{"compound": "beta-Si3N4", "space_group": "P63/m", "system": "interstitial Pt, charge 0, atom: N with 3 Si at 1.76 to 1.77 Å and 1 Pt at 2.37 Å, 2.4 Å from the defect", "method": "r²SCAN", "net Bader charge on N in the ground state [e]": -2.23, "Δq_Bader(N) relative to the pristine bulk [e]": 0.08}
{"compound": "amorphous SiO2 with 4.1 OH per nm²", "system": "N atom (in C2H8N, which has no bond to the surface; bonded to 2 H and 2 C; donating 2 H bonds to O) of reacted HNMe2 (turned into C2H8N (with H from the slab, with no bond to the surface)), coverage 0.69 per nm²", "method": "r²SCAN on r²SCAN+rVV10 geometries", "remark": "one small patch, and a learned potential made the glass; the surface is metastable, as it has a lower form; other products may be lower", "N Bader charge (ground state) [e]": -1.22, "final-state partial charge on N from Bader analysis, including the charge of the core hole [e]": -1.21, "extra electrons in the adsorbate's Bader volumes with the core hole relative to the ground state (overestimate of charge transfer)": 0.13}